First-principles data

hydrogen-covered (000-1) surface of 4H-SiC, neutral S atom on C's site, 0.98 nm² cell by r2SCAN+rVV10 (remark: a state is metallic, and so sensitive to the k-mesh) => mean length of the S atom's bonds to the host (in the top atomic layer, without that site's H) 2.22 Å
H-covered Si(110), neutral S atom on Si's site, 1.25 nm² cell by r2SCAN+rVV10 (remark: includes a rearrangement of the surface) => mean length of the S atom's bonds to the host (in the top atomic layer) 2.30 Å